DFT results

BEEF-vdW run on Cs2BaZn2Se4 (C2/m) finished: heat of formation = -1.2 eV atom⁻¹